formula; system; theory; remark; ¹⁷O QCC (C_Q) [MHz]; η (EFG)
a-InGaZnO4 model prepared by cooling at 270 K/ps; "O atom (neighbours Zn at 1.90 Å (which has 4 O), Zn at 1.95 Å (4 O), In at 2.09 Å (5 O), Zn at 2.09 Å (5 O); 3.29 Å from the defect) at an O vacancy (charge 0; the missing O was bonded to 1 In, 1 Ga and 1 Zn; nearest metals Ga at 1.6 Å, In at 2.4 Å, Zn at 2.5 Å, Zn at 2.8 Å and In at 3.0 Å)"; r2SCAN meta-GGA; "such values missed their lab check; a learned potential made the glass; it may ionize in a larger cell"; -2.54; 0.52